DFT results

Q: What does r²SCAN give for tetragonal IrNi<sub>2</sub>Cr (space group I-4m2, tetragonal)?
A: The calculated density is 12.57 g/cm³, the energy relative to competing phases is 42 meV per atom, the crystal binding energy relative to isolated atoms is 5.06 eV/atom and the Fermi-level density of states is 0.79 per eV per atom.

Q: What does a photovoltaic cell's simulation (drift-diffusion, with HSE06's gap and AMSET on r2SCAN's bands) give for triclinic Zn<sub>3</sub>CdSi<sub>4</sub>As<sub>8</sub> (space group P1, triclinic)?
A: The monochromatic cell efficiency η at 638 nm is 52.2 %, the PV cell fill factor under monochromatic laser light at 638 nm is 82 %, the J<sub>sc</sub>/P<sub>in</sub> (638 nm laser) is 490 mA/W and the open-circuit voltage under 638 nm laser illumination is 1.30 V.

Task: estimate the r2SCAN+rVV10 result for the (031) surface of orthorhombic MgLi<sub>5</sub>SbTe<sub>2</sub> (space group Imm2, orthorhombic).
Answer: specific surface energy 0.4 J/m²

Task: estimate the r2SCAN+rVV10 result for monoclinic TaSe (space group C2/m, monoclinic).
Answer: ΔE<sub>f</sub> -0.7 eV/atom

Task: estimate the r2SCAN+rVV10 result for orthorhombic Ir<sub>2</sub>SnO<sub>6</sub> (space group Pmma, orthorhombic).
Answer: calculated density 10.04 g/cm³, energy relative to competing phases 23 meV per atom, crystal binding energy relative to isolated atoms 5.26 eV/atom and Fermi-level density of states 0.33 per eV per atom

Q: What does r²SCAN give for monoclinic Al<sub>5</sub>GaBe<sub>2</sub>Si<sub>2</sub>N<sub>10</sub> (space group P2<sub>1</sub>, monoclinic)?
A: The ΔE<sub>f</sub> is -1.4 eV/atom.

Task: estimate the HSE06 result for rhombohedral Be<sub>5</sub>ZnN<sub>4</sub> (space group R3m, rhombohedral).
Answer: calculated smallest valence-to-conduction band separation at the same k-point 4.33 eV

Task: estimate the r²SCAN result for cubic BeAu (space group P2<sub>1</sub>3, cubic).
Answer: total magnetic moment per atom 0.0 Bohr magnetons per atom